According to r2SCAN, Nd2Ir2O7 (R-3) has a shear modulus of 53 GPa and a Young's modulus of 143 GPa.